| compound | system | theory | remark | isotropic hyperfine coupling a_iso of gallium-69 [MHz] | ⁶⁹Ga hyperfine tensor principal component with the smallest absolute value [MHz] | ⁶⁹Ga hyperfine coupling Ayy (intermediate-magnitude principal value) [MHz] | principal value of A(⁶⁹Ga) with the largest magnitude [MHz] |
|---|---|---|---|---|---|---|---|
| amorphous InGaZnO4 (cooled at 270 K/ps) | Ga atom (neighbours O at 1.82, 1.86, 1.86 and 1.86 Å; nearest metal Zn at 2.97 Å; 4.38 Å from the defect) at an O vacancy (charge +1; the missing O was bonded to 2 In and 1 Zn; nearest metals Zn at 1.9 Å, In at 2.2 Å, In at 2.5 Å, Zn at 2.8 Å and Zn at 3.1 Å) | HSE06 on r2SCAN geometries | not checked against measurements; a learned potential made the glass; this method's Ga and In couplings were 30 to 70% too small in two measured radicals; the isotropic part lacks core polarization; this form is never the stable one in HSE06 | 39.2 | 36.8 | 37.2 | 43.7 |